First-principles data

formula & space group & system & functional & result \\
\hline
tetragonal PtNiCu$_2$ & I4/mmm & - & DFT-r2SCAN & D$_{calc}$ 12.91 g/cm^3; average nearest-neighbor distance ⟨d$_{NN}$⟩ 2.577 Å; a 3.645 Å; cell length c 7.372 Å; minimum pair distance r$_{min}$ around Pt sites 2.577 Å \\
delafossite CuAlO2 & R-3m & +1.5% biaxial strain in the (10-10) plane, other dimensions held & PBE0 & theoretical lowest direct bandgap 4.848 eV \\